Formula	Symmetry	Theory	Shear modulus μ [GPa]	Young's modulus [GPa]
Ag2CuAsS4	Pmn21	r²SCAN	19	53